Task: estimate the r2SCAN result for Al2YGe2 (P-3m1, #164).
Answer: calculated bandgap energy 0.00 eV

Q: What does WC give for RuSe2 (ruthenium diselenide) (P4_2/mnm, #136)?
A: The calculated bandgap energy is 0.00 eV.
Experiment gives RuSe2 (pyrite, Pa-3) an optical gap of 1.0 eV (polycrystal).

Q: What does rMS-RPBEl give for ZnCdCu4O6 (Pmm2)?
A: The calculated bandgap energy is 0.00 eV.

Q: What does MS-B86bl give for Cr2Mn3Al (P4/mmm) (-1.5% biaxial strain in the (001) plane)?
A: The calculated bandgap energy is 0.00 eV.

Task: estimate the HISS result for IrMo3Ti4 (Pmmm, #47).
Answer: calculated bandgap energy 0.00 eV

Task: estimate the RS-DDH result for RbHS (rubidium hydrogen sulfide) (Cmcm, #63).
Answer: calculated bandgap energy 5.67 eV

Q: What does HSE06 give for Au2Ti (I4/mmm, #139) (+1.2% biaxial strain in the (100) plane)?
A: The calculated bandgap energy is 0.00 eV.

Q: What does LAK give for SnCu2Au2Sb (I4mm, #107)?
A: The calculated bandgap energy is 0.00 eV.

Q: What does HSE06 give for MgScAu2 (Fm-3m)?
A: The calculated bandgap energy is 0.00 eV.

Task: estimate the WC result for MgCdSi2S6 (R3).
Answer: calculated bandgap energy 1.37 eV

Q: What does LAK give for AlGaPt2Sr (I-4m2, #119)?
A: The calculated bandgap energy is 0.00 eV.

Q: What does PBEsol give for BiInVF6 (P3, #143) (remark: doubtful: two programs disagree under PBEsol)?
A: The calculated bandgap energy is 0.15 eV.

Q: What does PBEsol give for Tl2YLaTe3S (Pm, #6)?
A: The calculated bandgap energy is 0.86 eV.

Q: What does HISS give for WMo2Cr3B6 (C2, #5) (on the lattice of Ta3Mo2WB6)?
A: The calculated bandgap energy is 0.00 eV.

Task: estimate the HSE06 result for HgCu2SiSe4 (I-42m, #121) (-3% biaxial strain in the (001) plane).
Answer: calculated bandgap energy 1.21 eV

Task: estimate the DD-RSH-CAM result for Zr2Mg2SrO7 (Imm2, #44) (on the lattice of SrMg2Ti2O7).
Answer: calculated bandgap energy 6.62 eV

Task: estimate the PBEsol result for SnMo3W3Ge (R3, #146).
Answer: calculated bandgap energy 0.00 eV

Task: estimate the vdW-DF-cx result for Zn2CdS3 (I-4m2, #119) (+3% biaxial strain in the (001) plane, other dimensions held).
Answer: calculated bandgap energy 1.51 eV

Q: What does LDA give for L12 Fe3Ge (-1.6% biaxial strain in the (001) plane)?
A: The calculated bandgap energy is 0.00 eV.

Task: estimate the r2SCAN result for NaH3N3C3O3Cl (R3m) (-2.25% biaxial strain in the (0001) plane).
Answer: calculated bandgap energy 5.44 eV

Task: estimate the PBEsol result for MoTa2CN2 (Pm, #6).
Answer: calculated bandgap energy 0.00 eV

Q: What does HSE06 give for Ni2BaSi2N (I4/mmm, #139)?
A: The calculated bandgap energy is 0.00 eV.

Q: What does MS-B86bl give for WSc2N4 (Fddd, #70)?
A: The calculated bandgap energy is 0.92 eV.

Task: estimate the HSE06 result for LuCdAsS (R3m, #160).
Answer: calculated bandgap energy 1.62 eV

Q: What does HSE06+D3 give for InRhBr6 (C2, #5)?
A: The calculated bandgap energy is 3.05 eV.

Q: What does HSE06 give for Cu2O (Pn-3m) (+1.5% shear strain between [110] and [001])?
A: The calculated bandgap energy is 1.95 eV.
In the lab, unstrained Cu2O (cuprite, Pn-3m) shows a band gap of 2.2 eV.

Task: estimate the SCAN result for InAlSe3 (C2/m) (at 6 GPa).
Answer: calculated bandgap energy 0.60 eV

Q: What does HSE06 give for Ti2ZrNi (P4/mmm)?
A: The calculated bandgap energy is 0.00 eV.

Task: estimate the HSE06 result for InNi2La (R-3m, #166).
Answer: calculated bandgap energy 0.00 eV

Task: estimate the r2SCAN+SOC result for ZrHfIr6 (P4/mmm).
Answer: calculated bandgap energy 0.00 eV

Q: What does HSE06 give for AuLa2Ge (Fm-3m, #225) (on the lattice of La2ZnGe)?
A: The calculated bandgap energy is 0.00 eV.

Task: estimate the HSEsol result for GeSi2 (Imma, #74) (-2% biaxial strain in the (001) plane).
Answer: calculated bandgap energy 0.72 eV